DFT results

When BiSb<sub>5</sub>Te<sub>6</sub> (space group P3m1) ((0001) in-plane biaxial strain of +1.6%) is calculated with PET-OMAD-S+D3(BJ) (machine-learned potential), the energy relative to the unstrained cell is 1.827 meV/atom and the mean in-plane stress, positive in tension is 0.595 GPa.

We ran GGA-PBE on tetragonal perovskite O<sub>3</sub>SrZr (-3% axial strain along [110] at fixed cross-section) and found that its energy relative to the unstrained cell is 10.94 meV/atom and its uniaxial stress, positive in tension is -8.479 GPa.

When cubic spinel Ge<sub>3</sub>N<sub>4</sub> ((001) in-plane biaxial strain of -0.75%) is calculated with PBE+D3(BJ), the energy relative to the unstrained cell is 1.487 meV/atom and the mean in-plane stress, positive in tension is -3.011 GPa.

When MgCdZnO3 (space group P3m1) (-1% biaxial strain in the (11-20) plane) is calculated with SevenNet-0 (machine-learned potential), the energy relative to the unstrained cell is 1.680 meV/atom and the mean in-plane stress, positive in tension is -2.418 GPa.

When HfS<sub>2</sub>Se<sub>2</sub>Sn (space group P3m1) (-2.25% axial strain along [11-20] at fixed cross-section) is calculated with SevenNet-l3i5+D3(BJ) (machine-learned potential), the energy relative to the unstrained cell is 4.198 meV/atom and the uniaxial stress, positive in tension is -2.559 GPa.

When LaNiZn<sub>2</sub> (space group Cmmm) (+1.2% strain applied along the [010] axis) is calculated with MACE-MPA-0 (machine-learned potential), the energy relative to the unstrained cell is 0.495 meV/atom and the uniaxial stress, positive in tension is 0.642 GPa.

When Ca3Pb (space group Pm-3m) (-2% biaxial strain in the (110) plane) is calculated with r²SCAN, the energy relative to the unstrained cell is 6.659 meV/atom and the mean in-plane stress, positive in tension is -1.645 GPa.

When TaNbP2 (space group Imm2) (+1.5% shear strain between [010] and [001]) is calculated with PET-OMAD-S (machine-learned potential), the energy relative to the unstrained cell is 1.141 meV/atom and the shear stress is 1.517 GPa.

When Cu<sub>2</sub>GaInO<sub>4</sub> (space group Pnnm) ((100) in-plane biaxial strain of +2%) is calculated with PET-OMat-S+D3(BJ) (machine-learned potential), the energy relative to the unstrained cell is 9.161 meV/atom and the mean in-plane stress, positive in tension is 5.647 GPa.

We ran revPBE on O<sub>4</sub>SiTi (space group Cmmm) (+4.5% strain applied along the [001] axis) and found that its energy relative to the unstrained cell is 22.14 meV/atom and its uniaxial stress, positive in tension is 16.00 GPa.

We ran r²SCAN on Ge<sub>9</sub>Si (space group I-4m2) ((001) in-plane biaxial strain of +1.2%) and found that its energy relative to the unstrained cell is 2.573 meV/atom and its mean in-plane stress, positive in tension is 1.870 GPa.

When BaGe<sub>3</sub>O<sub>9</sub>Sn (space group P-6c2) ((10-10) in-plane biaxial strain of +3.6%) is calculated with rigid-ion Morse (force field), the energy relative to the unstrained cell is 22.98 meV/atom and the mean in-plane stress, positive in tension is 6.193 GPa.